Calculated properties

formula	space group	case	functional	remark	result
In6NP2As3	P3m1, trigonal	-	r2SCAN+D3(BJ)-ATM	-	volume 25.0 Å³/atom
CaLaPd6Au4	Immm, orthorhombic	-	r2SCAN	-	density of states within about 0.4 eV of the Fermi level 0.433 states/eV per atom; shear modulus (Hill average) 48.79 GPa; Young's modulus (Hill average) 129.8 GPa; Poisson's ratio (Hill average) 0.330; longitudinal speed of sound in a polycrystal 4.079 km/s; transverse speed of sound in a polycrystal 2.055 km/s
ordered Mg0.25Zn0.25Hg0.5O	P-1, triclinic	-	PBEsol	-	volume 13.1 Å³/atom
CsSnCl3	I4/mcm, tetragonal	-	HSE06	-	lowest optical phonon at the zone centre (negative if imaginary) -98.23 cm⁻¹
Ta2NbN3	Cm, monoclinic	-	PET-OMAD-S (machine-learned potential)	without LO-TO splitting	highest zone-center phonon frequency 562 cm-1
DySBr	Pmmn, orthorhombic	-	r2SCAN+D3(BJ)	-	formation energy -2.39 eV/atom
Sc2HfTe4	Cmmm	-	PBEsol	-	elastic Debye temperature 245.2 K
CGeSi4	P3m1, trigonal	-	PBEsol	without LO-TO splitting	highest zone-center phonon frequency 730 cm-1
La5YAu4In2	I4mm, tetragonal	-	r2SCAN	-	density 9.056 g/cm³; mean distance to the nearest neighbour 3.231 Å; lattice constant a 5.324 Å; lattice constant c 23.30 Å; mean distance from the In site to its 14 nearest neighbours 3.567 Å
Au2CuSn	R3m, rhombohedral	-1% biaxial strain parallel to (10-10)	SG4	-	density of states within about 0.2 eV of the Fermi level 0.344 states/eV per atom; mean Fermi velocity 9.625 10⁵ m/s; mean in-plane stress, positive in tension -0.333 GPa
ordered GaAlTe0.5Se2.5	Cm, monoclinic	-	HSE06+D3(BJ)	-	mean electron effective mass 0.36 m_e
TaBrCl	P3m1, trigonal	-	r2SCAN+rVV10	-	density of states within about 0.2 eV of the Fermi level 0.377 states/eV per atom; mean Fermi velocity 5.837 10⁵ m/s